Computed values

Compound; Case; Method; Distance from the Rh atom to its nearest neighbour, P (charge +2) [Å]; Displacement of the Rh atom from the lattice site (charge +2) [Å]; Distance from the Rh atom to its nearest neighbour, P (charge +1) [Å]; Displacement of the Rh atom from the lattice site (charge +1) [Å]; Distance from the Rh atom to its nearest neighbour, P (charge 0) [Å]; Displacement of the Rh atom from the lattice site (charge 0) [Å]
zinc-blende GaP; Rh_Ga center; r²SCAN; 2.29; 0.08; 2.29; 0.03; 2.27; 0.21